| crystal | symmetry | case | functional | remark | VBM depth below vacuum [eV] | measured |
|---|---|---|---|---|---|---|
| KScBr4 (010) surface | Cmmm | slab thickness = 10.6 Å | GGA-PBEsol | - | 6.54 | - |
| galena (PbS) | Fm-3m | (001) surface, 11.9 Å film | GGA-PBE | - | 4.47 | PbS (Fm-3m): ionisation energy 5 eV (photoemission threshold) |
| Sb2Te3 (antimony tritelluride) | - | nanosheet | GGA-PBE | - | 4.92 | - |
| MgGeO2 (001) surface | Pnma | slab thickness = 5.0 Å | GGA-PBEsol | - | 5.98 | - |
| ordered AgAl0.5Ga0.5AsI (100) surface | C2 | slab thickness = 12.3 Å | r²SCAN | - | 5.21 | - |
| PbI2 (lead diiodide) | - | nanosheet | GGA-PBE | - | 6.29 | - |
| Ir2SbAsS2 | P21 | (001) surface, 17.7 Å film | r²SCAN | - | 5.13 | - |
| NiBr2 | R-3m | sheet, 3 layers | LDA | - | 5.96 | - |
| ScGe2SbSe5 | P3m1 | nanosheet, 1 layer thick | LDA | doubtful | 5.17 | - |
| Mg4ZnO5 | C2/m | (100) surface, 17.2 Å film | WC | - | 4.08 | - |
| zinc-blende CdSe | F-43m | (110) surface, 12.9 Å film | TPSS | - | 5.70 | CdSe (phase not stated): ionisation energy 6.62 eV (single crystal, (110) face, 1x1 surface) |
| ordered SnS1.5Se0.5 | Pm | nanosheet, 1 layer thick | PBEsol+D3(BJ) | doubtful | 6.16 | - |